Simulation summary

When a slab model of the (001) surface of La2Rh2Zn (about 12 Å thick (on the ordered crystal's own axes), with Co for the outermost Rh) is calculated with DFT-PBEsol, the workfunction is 3.40 eV.
We ran DFT-HSE06 on Ba2Ga2O5 in C2/m and found that its ρ is 6.077 g/cm^3, its average nearest-neighbour interatomic distance is 2.039 angstrom, its unit-cell edge length a is 10.83 angstrom, its b-axis length is 4.044 angstrom, its cell parameter along the c axis is 6.336 angstrom and its conventional unit-cell parameter β is 103.2 degrees.
We ran PBEsol+DMFT on the (1 1 0) Fe5CoNi4 surface in P4/m (7.9 Å film) and found that its largest persistent d-electron local moment in the paramagnet is 2.804 μB and its largest instantaneous d-shell magnetic moment is 2.920 μB.
When a S atom occupying a Se lattice site (SSe) in Bi3SbSeTe5 in R3m (1 in 4) is calculated with TASK, the calculated largest gap near EF is 0.939 eV and the calculated energy gap between occupied and unoccupied states is 0.939 eV.
We ran DFT-r2SCAN on a neutral vanadium vacancy (Vac_V) (site 2 of 2) in TiV2MoN4 in P3m1 (32-atom cell) and found that its average outward displacement of the defect's nearest neighbors is 0.067 angstrom and its maximum host-atom displacement is 0.172 angstrom.
When an atomically thin sheet of Li2PdBr6 in P-31m (1 layer) is calculated with HSE06+D3, the average nearest-neighbour interatomic distance is 2.518 angstrom, the height difference Δz between the highest and lowest atoms is 2.885 angstrom and the unit-cell edge length a is 6.528 angstrom.
We ran BEEF-vdW on a sheet of InBr3 in C2/m (2 layers) and found that its electron affinity is 5.05 eV.
We ran DFT-HSE06 on Ir substituting for Pt (4-fold site) in Ba2Pt3AuGa4 in P-4m2 (1 in 12) and found that its D(E) averaged from about 0.4 eV below to about 0.4 eV above EF is 0.460 states/eV per atom.